Calculated properties

Li3YBr6 [#15] by r2SCAN + SOC => valence-band spin-splitting energy 0.00 meV, spin-splitting parameter α of the valence band 0.00 eV Å, spin-splitting energy ΔE (CB) 0.00 meV, conduction-band spin-splitting constant α 0.00 eV Å
LaZnFe2O6 [#6] by r2SCAN+U => valence-band separation E_v1 − E_v2 within the VBM spin channel 0.01 eV